At the PBE+D3(BJ) level, a sheet of Zr4SSeTe6 shows a mean nearest-neighbour distance of 2.752 angstrom, a geometric thickness (center to center of the outermost atoms) of 10.35 angstrom, a length of lattice vector a of 3.831 angstrom, a unit-cell parameter b of 6.668 angstrom and a mean Zr-site bond distance (CN = 8) of 3.061 angstrom.

At the PBEsol level, Sc₂BiFeO₆ (R3, rhombohedral) (+4.5% (11-20) biaxial strain, out-of-plane dimension fixed) shows a mean nearest-neighbour distance of 2.057 angstrom, a d_min(Bi–first shell) of 2.325 angstrom and a distance from Bi to its farthest first-shell neighbor of 2.500 angstrom.

According to PBE, Ge₂BiSbTeSe₄ (Cm, monoclinic) (-3.6% (100) biaxial strain, out-of-plane dimension fixed) has a mean nearest-neighbour distance of 2.669 angstrom, a d_min(Ge–first shell) of 2.562 angstrom and a distance from Ge to its farthest first-shell neighbor of 2.858 angstrom.

According to PBEsol, orthorhombic PtSi (Pnma) (+2.4% shear strain between [100] and [001]) has a mean nearest-neighbour distance of 2.419 angstrom, a d_min(Pt–first shell) of 2.400 angstrom and a distance from Pt to its farthest first-shell neighbor of 2.911 angstrom.

According to PBEsol, PbFeZr₂O₆ (P4/mmm, tetragonal) (in the unit cell of PbCaZr₂O₆) has a mean nearest-neighbour distance of 2.213 angstrom and a mean Fe-site bond distance (CN = 12) of 2.865 angstrom.

According to PBEsol, In2Ga3AlAs6 (P3m1) (+1% biaxial strain in the (0001) plane, other dimensions held) has a mean nearest-neighbour distance of 2.492 angstrom, a d_min(As–first shell) of 2.454 angstrom and a distance from As to its farthest first-shell neighbor of 2.638 angstrom.

According to PBEsol, a freestanding sheet of MoZrS₄ has a mean nearest-neighbour distance of 2.454 angstrom, a geometric thickness (center to center of the outermost atoms) of 3.303 angstrom, a length of lattice vector a of 3.357 angstrom, a unit-cell parameter b of 11.68 angstrom and a mean Mo-site bond distance (CN = 6) of 2.453 angstrom.

At the PBEsol level, a freestanding sheet of CaZnCl₄ shows a mean nearest-neighbour distance of 2.504 angstrom, a geometric thickness (center to center of the outermost atoms) of 2.837 angstrom, a length of lattice vector a of 3.757 angstrom, a unit-cell parameter b of 6.567 angstrom and a mean Ca-site bond distance (CN = 6) of 2.695 angstrom.

According to r2SCAN, RuPt (R-3m, rhombohedral) (+1% (0001) biaxial strain, out-of-plane dimension fixed) has a mean nearest-neighbour distance of 2.738 angstrom, a d_min(Pt–first shell) of 2.738 angstrom and a distance from Pt to its farthest first-shell neighbor of 2.763 angstrom.

At the PBE level, Zn2SnGeN4 (Pc) (-1.5% biaxial strain in the (010) plane, other dimensions held) shows a mean nearest-neighbour distance of 1.950 angstrom, a d_min(Zn–first shell) of 2.010 angstrom and a distance from Zn to its farthest first-shell neighbor of 2.101 angstrom.

At the PBEsol level, a freestanding sheet of Cr₂F₃Cl₃ (uniaxially strained in-plane by +1.6%, normal to a shortest lattice vector) shows a mean nearest-neighbour distance of 2.089 angstrom, a geometric thickness (center to center of the outermost atoms) of 2.341 angstrom, a d_min(Cr–first shell) of 1.960 angstrom, a distance from Cr to its farthest first-shell neighbor of 1.966 angstrom and an in-plane lateral strain of -0.545 %.

At the PBEsol level, Hg₄SSeTe₂ (Cm, monoclinic) (in the unit cell of Cd₄SSeTe₂) shows a mean nearest-neighbour distance of 2.626 angstrom and a mean Hg-site bond distance (CN = 4) of 2.701 angstrom.